1. Sr2ZrRuO6 (C2/m, #12), +1.5% [100] uniaxial strain: MACE-MPA-0 (machine-learned potential) mean atomic volume 13.6 Å³ per atom